DFT results

monoclinic HfO$_{2}$ (P2$_{1}$/c), nitrogen in an interstitial position, charge 0, spin 1/2, about C1 symmetry, nucleus: O with 3 Hf at 2.04 to 2.11 Å, 3.18 Å from the atom with the most spin / r²SCAN on HSE06 geometries (remark: in a test radical the isotropic part was over 25% off the all-electron value) / ¹⁷O isotropic hyperfine coupling constant: -2.48 MHz / electron–nuclear dipolar coupling constant T for ¹⁷O (A∥ = A$_{iso}$ + 2T): -1.09 MHz